First-principles data

When a (1 1 0)-oriented surface of TiTa (Pm-3m, #221) (d_slab = 4.6 Å) is calculated with PBE, the average DOS within approximately ±0.2 eV of the Fermi level is 1.558 states/eV per atom.

When the point defect Sb_S^{×} in ullmannite nickel antimonide sulfide (24-atom cell, μi = μi(pure element)) is calculated with MACE-MPA-0 (machine-learned potential), the E_f is 1.01 eV.

When a (1 0 0)-oriented surface of ordered PbS0.5Se0.5 (P4/nmm, #129) (d_slab = 6.4 Å) is calculated with PBEsol, the valence band maximum below the vacuum level is 4.51 eV.

We ran SevenNet-0 (machine-learned potential) on the point defect Cd_Ag (site 2 of 2) in Cu3Ag3N2 (P-4m2, #115) (sublattice concentration 1/12) and found that its energy of substitution is -0.26 eV.

When KTl2Bi3S6 (C2/m) is calculated with PBEsol (remark: doubtful: it relaxed to a cell whose proportions differ from the given one's by over 8%), the ΔHf is -0.57 eV atom⁻¹.

When the point defect In_Ti^{×} in InTiZrN (P-6m2, #187) (32-atom cell, μi = μi(pure element)) is calculated with PBE, the E_f is 3.60 eV.

When a (10-10)-oriented surface of VSc2N3 (P-3m1, #164) (d_slab = 10.5 Å) is calculated with LDA, the E_surf is 2.88 J/m².

When a (0 1 0)-oriented surface of orthorhombic platinum monosilicide (Pnma, #62) (d_slab = 5.4 Å) is calculated with PBEsol, the E_surf is 1.71 J/m².

When a nanosheet of ordered GaTe0.5Se0.5 (P3m1, #156) (2-layer) is calculated with LDA, the cleavage energy Ecl is 0.16 J/m².

When the point defect V_Rb^{×} in AuRbSe (Cmcm, #63) (24-atom simulation cell, +1.6% equibiaxial strain parallel to (100)) is calculated with PBE+D3(BJ) (remark: doubtful: the moment doesn't fit the electron count, so bands are partly filled on this k-mesh), the total spin magnetic moment of the cell is 0.777 μ_B and the maximum spin magnetic moment on a single atom is 0.115 μ_B.

We ran r2SCAN on the point defect Si_Sn in alpha-elemental tin (sublattice concentration 1/32) (remark: doubtful) and found that its average DOS within approximately ±0.4 eV of the Fermi level is 0.059 states/eV per atom.

When Na6SO5 (P3, #143) is calculated with PBE+D3(BJ) (remark: doubtful: it includes the strain energy of another functional's geometry), the ΔE_mix vs. P-62m NaO and P-62m NaS is 3.271 meV per atom.